Compound & Case & Functional & Remark & Result \\
\hline
thermal ALD of CoSi with dicarbonyl(cyclopentadienyl)cobalt(I), SiCl$_{4}$ and H$_{2}$ dosed in that order onto the (100) face of CoSi terminated by both cobalt and silicon & doses: 10 Pa for 2 s then 100 Pa for 10 s then 100 Pa for 10 s, with 5 s purges & a mean-field microkinetic model on r2SCAN+rVV10//rev-vdW-DF2 (worse than guessing on published processes) & this model missed its lab check; growth from the precursor alone may be false; the model has no sink for the precursor's carbon, so any that stays limits growth; the slab's lower magnetic state isn't used; no growth of CoSi; that may be false, as this functional puts deposition too far uphill; not yet steady & net growth per cycle of cobalt at a deposition temperature of 200 °C 0.00 atoms/nm²; net growth per cycle of silicon at a deposition temperature of 200 °C 0.00 atoms/nm² \\
thermal ALD of Co on Co(0001) from CoCl2, then H2 & doses: 10 Pa for 2 s then 100 Pa for 10 s, with 5 s purges & a mean-field microkinetic model on RPBE//rev-vdW-DF2 (worse than guessing on published processes) & this model missed its lab check; growth may be false or begin too cold, as the functionals may put it too far downhill; no growth of Co; that may be false, as this functional puts deposition too far uphill & net growth per cycle of cobalt at a deposition temperature of 100 °C 0.00 atoms/nm²; net growth per cycle of cobalt at a deposition temperature of 200 °C 0.00 atoms/nm²; net growth per cycle of cobalt at a deposition temperature of 300 °C 0.070 atoms/nm² \\
CoSi$_{2}$ deposition on silicon-terminated CoSi$_{2}$(111) by thermal ALD with alternating pulses of Co[MeC(NMe)2]2 (first) and Si$_{2}$H$_{6}$ & doses: 10 Pa for 2 s then 100 Pa for 10 s, with 5 s purges, Me-amd: N,N'-dimethylacetamidinate & a mean-field microkinetic model on RPBE//rev-vdW-DF2 (worse than guessing on published processes) & this model missed its lab check; growth from the precursor alone may be false; the precursor already loosens a ligand as it lands; the model has no sink for the precursor's carbon, so any that stays limits growth; no growth of CoSi2, with solid C favoured; that may be false, as this functional puts deposition too far uphill; not yet steady & net growth per cycle of cobalt at a deposition temperature of 100 °C 0.00 atoms/nm²; net growth per cycle of silicon at a deposition temperature of 100 °C 0.00 atoms/nm² \\